Computed values

crystal & symmetry & theory & remark & top optical phonon [cm-1] \\
\hline
FePd2Ni4 & C2/m & PET-OMat-S (machine-learned potential) & without LO-TO splitting & 265 \\
In2Ga3As4Sb & R3m & PET-OMAD-S (machine-learned potential) & without LO-TO splitting & 253 \\
CoNiAsSb & P3m1 & SevenNet-l3i5 (machine-learned potential) & without LO-TO splitting & 255 \\
MgCdZn2S4 & P3m1 & DFT-PBE & without LO-TO splitting & 367 \\